C₆F₄I₂ [P2₁/c], at 1.5 GPa by HSE06+D3 -> calculated electronic band gap 4.0 eV
Nb-Mo-Ru compound Nb₃MoRu₂ [P4/mmm], +1% biaxial strain in the (001) plane by BEEF-vdW -> calculated electronic band gap 0.0 eV
La-Y-Co compound LaYCo [Immm] by r²SCAN -> calculated electronic band gap 0.0 eV
Ta-Pd compound Ta₄Pd [I4/m], at 2.5 GPa by PBEsol+DMFT -> calculated electronic band gap 0.0 eV
Ru-Co-Ni compound RuCo₃Ni₂ [Amm2] by LDA -> calculated electronic band gap 0.0 eV
YIn₃N₄ (yttrium indium nitride) [Pm3̄m] by HSE -> calculated electronic band gap 0.5 eV
SrCd₂N₂ (strontium cadmium nitride) [P3̄m1] by HSE -> calculated electronic band gap 0.5 eV
Gd2HgPtAl8Ge4 [C2/m] by r²SCAN -> calculated electronic band gap 0.0 eV
Pd6BiTe2 [I4mm] by HSE -> calculated electronic band gap 0.0 eV
orthorhombic bismuth(III) selenide [Pnma], +1.5% biaxial strain in the (001) plane by PBEsol+D3(BJ) -> calculated electronic band gap 0.9 eV [experiment: unstrained Bi2Se3 (tetradymite, R-3m): band gap 0.27 eV (298 K)]
carbon dioxide [P4₂/mnm], at 4 GPa by DSH -> calculated electronic band gap 11.6 eV
ZnHg3P8 [C2/m], -0.75% biaxial strain in the (100) plane by r²SCAN+D3(BJ) -> calculated electronic band gap 0.0 eV
In₄Ga₂AlAs₇ (indium gallium aluminum arsenide) [C2], +1.6% biaxial strain in the (001) plane by GGA-PBEsol -> calculated electronic band gap 0.0 eV
ordered TiBr₁.₅Cl₀.₅I [Pm], +4.5% shear strain between [001] and [010] by r²SCAN+D3(BJ) -> calculated electronic band gap 0.4 eV
Cs₂K₃AuO₂Te [P4̄m2], on the lattice of K3Rb2AuO2Te by GGA-PBEsol -> calculated electronic band gap 1.3 eV
Fe-Zn-Al compound Fe₂ZnAl [I4/mmm], spins ferromagnetic by HSE -> calculated electronic band gap 0.0 eV
bismuth(III) sulfide [P31c] by HSE -> calculated electronic band gap 1.8 eV [experiment: Bi2S3 (Pnma): band gap 1.28 eV]
SnSb₂Te₄ [R3̄m], at 6 GPa by HSE -> calculated electronic band gap 0.0 eV
TaWV₂S₈ (tantalum tungsten vanadium sulfide) [Pmm2], spins alternating (010) planes by r²SCAN+D3(BJ) -> calculated electronic band gap 0.0 eV
Mn₆Te₅S [R3], +0.8% uniaxial strain along [11-20] by r²SCAN+rVV10 -> calculated electronic band gap 0.9 eV
As4GeS8 [F-43m], at 3 GPa by r²SCAN -> calculated electronic band gap 1.0 eV
C₃I₃P₃ [R3̄c], at 3 GPa by DD-r²SCANH -> calculated electronic band gap 2.0 eV
Rb3Nb2S11 [C2/c], on the lattice of K3Nb2S11 by HSE -> calculated electronic band gap 2.4 eV
Cr-Pt compound CrPt₃ [I4/mmm] by PBEsol+DMFT -> calculated electronic band gap 0.0 eV
ordered ZrS₀.₅Se₁.₂₅Te₀.₂₅ [P3m1], +1.5% biaxial strain in the (0001) plane by r²SCAN+D3(BJ) -> calculated electronic band gap 0.0 eV
FeCoB₂ (iron cobalt boride) [P2₁/m], P21/m order with 40% unlike pairs by r²SCAN -> calculated electronic band gap 0.0 eV
Ti₃FeS₆ (titanium iron sulfide) [R3̄] by GFN1-xTB (tight binding) (remark: doubtful: it relaxed to a cell whose proportions differ from the given one's by over 8%) -> calculated electronic band gap 0.0 eV
Mn-Pd compound MnPd₂ [Fmmm] by PBEsol+SOC -> calculated electronic band gap 0.0 eV
MgBeMn₂Te₄ (magnesium beryllium manganese telluride) [Cm], +4.5% uniaxial strain along [010] by PBEsol+DMFT -> calculated electronic band gap 1.5 eV
Ti₇Te (titanium telluride) [Fm3̄m], at 3 GPa by HSE -> calculated electronic band gap 0.0 eV
TlRbLa₂O₄ (thallium rubidium lanthanum oxide) [P6̄m2] by DSH -> calculated electronic band gap 3.7 eV
ordered InAs₀.₂₅Sb₀.₇₅ [Amm2] by GGA-PBEsol -> calculated electronic band gap 0.0 eV